Simulation summary

DD-PBE0 predicts that an interstitial O2 molecule in amorphous In-Ga-Zn oxide (In:Ga:Zn = 1:2:1) (at a site beside a void where it rests at charge 0 as a triplet O2 molecule, with O bonded to no metal, and O bonded to no metal) (remark: a learned potential made the glass; not checked against measurements, and a related check on crystals missed; one site in one model) has a (0/−) charge transition level below the CBM of 1.20 eV. ωB97X-D3(BJ) predicts that gaseous SiH3(CH2Ph)⁺ (doublet, cation of: (benzyl)silane) has a distance between the central Si atom and a coordinating H atom of 1.477 angstrom, a distance between the central Si atom and a coordinating C atom of 1.968 angstrom, a smallest carbon–silicon–hydrogen angle of 104 degrees, a largest carbon–silicon–hydrogen bond angle of 107 degrees, a min ∠H-Si-H of 112 degrees and a θ$_{max}$(H–Si–H) of 113 degrees. DFT (r2SCAN) predicts that an O atom (bonded to 3 In and 1 Ga; 3.50 Å from the defect) at an O vacancy holding one H (charge +1; as H on metal; the missing O was bonded to 1 In and 2 Ga; nearest metals Ga at 2.1 Å, In at 2.3 Å, Ga at 2.7 Å, Ga at 3.3 Å and In at 3.5 Å) in amorphous In-Ga oxide (In:Ga = 3:1) (remark: such values missed their lab check; a learned potential made the glass) has a ¹⁷O QCC (C_Q) of -2.50 MHz and an electric field gradient asymmetry parameter of 0.80. B2GP-PLYP-D3(BJ)//ωB97X-D3(BJ) predicts that dissociative attachment of a free electron to an isolated AgO molecule to form Ag⁻ and O (remark: not checked against measurements) has a thermochemical reaction threshold ΔE(0 K) of 0.70 eV. r²SCAN ΔSCF gives an In atom (with a share of the trapped electrons; neighbours O at 2.05, 2.06 and 2.08 Å; nearest metal In at 2.66 Å; 2.49 Å from the defect) at interstitial H (charge -1; as a hydroxyl; nearest metals Zn at 2.2 Å, Zn at 2.3 Å, In at 2.5 Å, Zn at 2.7 Å and Zn at 2.9 Å) in amorphous In-Ga-Zn oxide (In:Ga:Zn = 1:1:4) (remark: not checked against measurements; a learned potential made the glass; metals trap two of the electrons, and in HSE06 such forms are almost never as stable as charge +1; includes a lasting rearrangement of the glass; without the cell's charged background, about 0.2 eV higher per unit of positive charge) a core-electron binding energy shift ΔCEBE of In 3d from the In mean in the defect-free film of -0.43 eV. r²SCAN-D4//ωB97X-D3(BJ) predicts that the reaction IF$_{6}$(g) + e⁻ → IF$_{5}$⁺(g) + F(g) + 2e⁻ (remark: not checked against measurements) has a thermochemical reaction threshold ΔE(0 K) of 13.78 eV. DFT (LDA) gives m-phase HfO$_{2}$ (P21/c) containing gadolinium at 3.12% and niobium at 3.12% of all cations (stress-free, one quasi-random Hf30GdNbO64 cell) (remark: not checked against measurements) a direction-averaged optical permittivity of 5.04. r²SCAN molecular dynamics predicts that the recoil ejection of Cl from the surface of Si(100)-(2×1), with one Cl on each dimer atom (kick 25° from the outward normal at a random open azimuth to the Cl atom, which has 1 Cl-Si bond to the surface and is outermost, 1.18 nm² cell at 0 K, one trajectory after a recoil of 5.119 eV) has a kinetic energy of the chlorine atom's motion normal to the surface at 12.07 fs into the trajectory of 3.10 eV, a kinetic energy of the chlorine atom's motion normal to the surface at 25.04 fs into the trajectory of 1.97 eV, a kinetic energy of the chlorine atom's motion normal to the surface at 44.82 fs into the trajectory of 1.01 eV, a kinetic energy of the chlorine atom's motion normal to the surface at 67.36 fs into the trajectory of 0.63 eV and a kinetic energy of the chlorine atom's motion normal to the surface at 95.19 fs into the trajectory of 0.50 eV. LAK on r²SCAN geometries predicts that In$_{2}$O$_{3}$ (cubic, Ia-3) with a substitutional Cl content of 9.5×10²⁰/cm³ (2.08% of O lattice sites) (periodic array of neutral dopants, at the undoped r2SCAN lattice, no spin-orbit coupling) (remark: not checked against measurements) has a v$_{doped}$/v$_{undoped}$ (band velocity at the Fermi surface, supercell folding corrected) of 0.99, a Fermi-surface spectral weight of the unfolded band of 98 %, a relative Cl weight in the band's Fermi-surface states of 0.9 % and a Fermi-surface band character from the original atom on the dopant site, before substitution of 0.9 %. transition-state theory on rev-vdW-DF2//r²SCAN+rVV10 gives the reaction MoCp2H2 → MoH2(C5H5)* + C5H5* (MoCp2H2 = bis(cyclopentadienyl)dihydridomolybdenum) at a full inhibitor layer of butanethiol (bound by BuSH → C4H9S* + ½ H2; 5.6 per nm²) on pristine TiN(100) (1.78 nm² cell, gas at 10 Pa) (remark: not checked against measurements; from a constrained structure, not a true saddle; the inhibitors move aside, over an unknown barrier; the reference layer relaxed to a lower form; with estimated vibrations) a decadic logarithm of the rate coefficient in s⁻¹ for reaction out of the adsorbed state at 250 °C of -64.6. PBE0-D3(BJ)//ωB97X-D3(BJ) gives the gas-phase dissociative electron attachment e⁻ + SiH3(NMe2) → SiH2(NMe2) + H⁻ (remark: not checked against measurements) a thermochemical reaction threshold ΔE(0 K) of 2.97 eV. transition-state theory on HSE06-D3(BJ)//r²SCAN+rVV10 predicts that the reaction [C11H19O2]* + Hf(NMe2)4 → NMe2* + [C11H19O2]Hf(NMe2)3 (Hf(NMe2)4 = tetrakis(dimethylamido)hafnium) at a full inhibitor layer of 2,2,6,6-tetramethyl-3,5-heptanedione (enol) (bound by Hthd + OH* → C11H19O2* + H2O; 1.4 per nm²) on non-crystalline SiO$_{2}$ with 4.1 surface OH groups per square nanometer (1.45 nm² cell, gas at 10 Pa) (remark: not checked against measurements; a higher saddle may lie on the way; one patch of a glass that a learned potential made; the reference layer relaxed to a lower form; the slab has a lower form; with estimated vibrations) has a decadic logarithm of the rate coefficient in s⁻¹ for reaction out of the adsorbed state at 250 °C of -23.9.